Computed values

We ran HSE06 on LiCrSe2 [P-3m1] and found that its largest single-site spin moment (m_max) is 3.135 μ_B.

When Ga2SSe2 [Cm] is calculated with LDA (remark: doubtful: it includes the strain energy of another functional's geometry), the heat of formation is -0.59 eV/atom.

We ran r²SCAN on Cd replacing Mn in B2 MnNi [Pm-3m] (1 in 16) and found that its length of lattice vector a is 2.930 angstrom, its mean distance between the dopant and its 8 nearest neighbours is 2.611 angstrom and its volumetric strain based on volume per atom is 1.097 %.

When Cd replacing Pd in PdV2 [Fd-3m] (1 in 8) is calculated with HSE06, the DOS within ~0.4 eV of E_F is 0.646 states/eV per atom.

We ran r²SCAN on Rh7Y [Fm-3m] and found that its DOS within ~0.4 eV of E_F is 0.984 states/eV per atom.

When Sn substituting for Sb (site 1 of 3) in hexagonal Sb2Te [P-3m1] (1 in 24) is calculated with SOGGA (remark: doubtful: it includes the strain energy of another functional's geometry), the substitutional energy is 0.03 eV.

We ran AM05 on Zr replacing vanadium in Si2V [P3_212] (1 in 9) (remark: doubtful: it includes the strain energy of another functional's geometry) and found that its substitutional energy is 0.64 eV.

We ran LDA on a (11-20)-oriented MgSrZn2 surface [R-3m] (4.6 Å film) and found that its γ_surf is 1.01 J/m2.

When a neutral vacancy on the Ca sublattice (4-fold site) in Ca5F2N4Nb [Amm2] (36-atom cell) is calculated with r2SCAN+SOC, the DOS within ~0.4 eV of E_F is 0.082 states/eV per atom.

We ran HSE06 on a (010)-oriented InIr surface [C2/m] (8.9 Å film) and found that its calculated E_gap is 0.00 eV.

When Sb substituting for Fe in L12 FePd3 [Pm-3m] (25% Sb) is calculated with mBEEF, the DOS within ~0.4 eV of E_F is 0.725 states/eV per atom, the spin polarization near E_F is -43.00 %, the total spin moment m_s of the cell is 13.49 μ_B and the largest single-site spin moment (m_max) is 3.550 μ_B.

We ran GGA-PBEsol on Ba4CaGe4Mg3 [Pm] and found that its ΔE_mix vs. Pnma BaCaGe and Pnma BaMgGe is 5.769 meV per atom.

When a substitutional Au atom in alpha-Ti (1 in 36) is calculated with r2SCAN+rVV10, the DOS within ~0.4 eV of E_F is 1.135 states/eV per atom.

We ran r2SCAN+SOC on neutral H at an interstitial site in Hf2N [Pnnm] (24-atom cell) and found that its DOS within ~0.4 eV of E_F is 0.377 states/eV per atom.

We ran rev-vdW-DF2 on B replacing C in NaCN4H3O [Pmma] (1 in 4) and found that its substitutional energy is 1.15 eV.

When a sheet of TiS2 [P63mc] (5 layers) is calculated with HSE06+D3 (remark: doubtful), the E_vac − E_CBM is 5.75 eV.

We ran HSE06 on Bi replacing Ga in rock-salt GaN [Fm-3m] (1 in 27) and found that its calculated widest DOS gap near the Fermi level E_F is 1.877 eV and its calculated electronic gap between occupied and empty levels is 1.877 eV. As measured, undoped GaN (hexagonal) has a band gap of 3.4 eV (298 K, direct, approximate).

We ran r²SCAN on a (010)-oriented BiGaSr surface [Pnma] (9.7 Å film) (remark: doubtful: the gap is so narrow that the bands may be crossed or inverted) and found that its calculated lowest direct bandgap is 0.164 eV.

When I3Ir [C2/m] is calculated with HSE06 (remark: doubtful), the conduction-band effective mass is 1.08 m_0.

When SnSiN2 [Ima2] is calculated with r²SCAN, the ρ_calc is 5.744 g cm⁻³, the mean nearest-neighbour distance is 1.876 angstrom, the length of lattice vector a is 5.493 angstrom, the b-axis lattice constant is 7.489 angstrom, the c-axis length is 4.915 angstrom and the average distance between Si and its 4 nearest neighbours is 1.764 angstrom.

When a (110)-oriented CoHfRhSc surface [F-43m] (4.5 Å film) is calculated with GGA-PBEsol, the electron work function is 3.85 eV.

We ran optPBE-vdW on Pd replacing Rh in Ir4Rh [C2/m] (1 in 6) (remark: doubtful: it includes the strain energy of another functional's geometry) and found that its substitutional energy is 0.47 eV.

We ran HSE06 on a (110) surface slab of MgPtZr2 (about 12 Å thick, with Cd for the outermost Mg) and found that its DOS within ~0.2 eV of E_F is 0.502 states/eV per atom.

When Br2Cl6CsGe2Rb3 [Amm2] is calculated with PET-OMAD-S (machine-learned potential), the atomic volume is 32.3 Å³ per atom.

We ran HSE06 on a (100)-oriented Pb6S5Te surface [C2/m] (10.4 Å film) and found that its γ_surf is 0.34 J/m2.

When a (10-10)-oriented Al3CoSc2 surface [P6_3/mmc] (9.1 Å film) is calculated with HSE06, the electron work function is 3.57 eV.

When a (110)-oriented CHf4N surface [I4_1md] (10.7 Å film) is calculated with optB88-vdW, the electron work function is 3.38 eV.

We ran GGA-PBEsol on Cd replacing Na in H4MgNa2O10Se2 [P-1] (1 in 4) and found that its total spin moment m_s of the cell is 1 μ_B and its largest single-site spin moment (m_max) is 0.334 μ_B.

We ran MACE-MPA-0 (machine-learned potential) on Nb replacing Ta (site 1 of 2) in Mo13Ta3 [Amm2] (1 in 6) and found that its substitutional energy is 0.16 eV.

When a (110)-oriented MgPd2Zr surface [P4/mmm] (4.5 Å film) is calculated with r²SCAN, the mean nearest-neighbour distance is 2.668 angstrom, the slab thickness between the outermost nuclei is 2.434 angstrom and the minimum atomic pair distance r_min is 2.655 angstrom.

When Al3InIr4Rh4Zn4 [P-42m] is calculated with GGA-PBEsol, the atomic volume is 13.6 Å³ per atom.

When a nanosheet of AuI [C2/m] (4 layers) is calculated with sX-LDA, the E_vac − E_CBM is 3.74 eV.